Simulation summary

- 4H-SiC with SiO2 films on its polar faces, O atom (bonded to 3 Si at 1.75 to 1.78 Å; 1.8 Å from the defect's centre; 4.0 Å into the amorphous SiO2 from the interface at the Si face (0001) of 4H-SiC) at a Si dangling bond (backed by three O) (charge +1; 4.3 Å into the amorphous SiO2 from the interface at the Si face (0001) of 4H-SiC) in a stack: HSE06 (remark: one small model of the interface) O IAO charge (ground state) -0.86 e
- Al-doped HfO2/SiO2 on Si(001), O atom (bonded to 1 Si at 1.61 Å and 1 Al at 1.70 Å with an angle of 147°; 0.8 Å into the amorphous SiO2 from the SiO2/HfO2 interface nearest the channel's upper face) in a stack: HSE06 (remark: one small model of the interface) O IAO charge (ground state) -0.94 e
- SiO2/Si(110), O atom (bonded to 1 H at 1.00 Å and 2 Si at 1.74 Å; bonded to the added H; 2.6 Å into the amorphous SiO2 from the interface) at interstitial H (charge +1; 3.0 Å into the amorphous SiO2 from the interface) in a stack: HSE06 (remark: one small model of the interface) O IAO charge (ground state) -0.76 e